We ran r2SCAN+rVV10 on an O vacancy with added N near the interface of amorphous Al2O3 on monolayer MoS2 (1.5 Å into the amorphous Al2O3 from interface 1) (remark: one site in one model; the glass itself may hold the carrier; includes a wider rearrangement of the stack; its depth differs with its charge; the same calculation in HSE06 missed its lab check) and found that its +1/0 transition energy above the valence-band top of single-layer MoS2 is 0.80 eV.

We ran TASK on V_O near the interface of amorphous SiO2 deposited on monolayer MoS2 (7.3 Å from interface 2 in a-SiO2, coordinated by 2 Si) (remark: one site in one model; not converged with the cell's size; the same calculation in HSE06 missed its lab check) and found that its +2/0 transition energy above the valence-band top of single-layer MoS2 is 0.07 eV.